When Na2UBr6 [Fm-3m] is calculated with PBEsol+SOC (remark: doubtful), the computed bandgap is 0.0 eV.
We ran HSE06 hybrid DFT on PbHfSe3 (lead hafnium selenide) [Amm2] and found that its computed bandgap is 0.7 eV.
When BaCoC2O6 [R-3m] (spins alternating (10-10) planes) is calculated with DFT (PBEsol) (remark: doubtful: the cells may be in different spin or electronic states, so their differences needn't come from the stated change), the computed bandgap is 0.2 eV.
When AuCuO (gold copper oxide) [P2_1/m] (-1% biaxial strain in the (100) plane) is calculated with HSE06 hybrid DFT, the computed bandgap is 1.5 eV.
We ran WC on Hf2SnGeO8 [I-4m2] and found that its computed bandgap is 3.2 eV.
When Cs2AuH5 (cesium gold hydride) [I4mm] (-2% biaxial strain in the (001) plane) is calculated with HSE06 hybrid DFT, the computed bandgap is 2.3 eV.
We ran HSE06 hybrid DFT on SrCo2SiGe [I4mm] and found that its computed bandgap is 0.0 eV.
When V2AuAl [I4/mmm] (on the lattice of Ta2AuAl) is calculated with r2SCAN meta-GGA, the computed bandgap is 0.0 eV.
We ran DD-RSH-CAM on Cs2SnCl5Br [I4mm] and found that its computed bandgap is 5.3 eV.
We ran HSE06 hybrid DFT on HgCu4S5 (mercury copper sulfide) [I-4] and found that its computed bandgap is 0.0 eV.
When the Ba-Ca-Zn compound BaCa2Zn11 [Immm] is calculated with DFT-LDA, the computed bandgap is 0.0 eV.
We ran HSE06+D3 on In2Ga2SSe3 [Pm] (-3.6% biaxial strain in the (001) plane, other dimensions held) and found that its computed bandgap is 2.1 eV.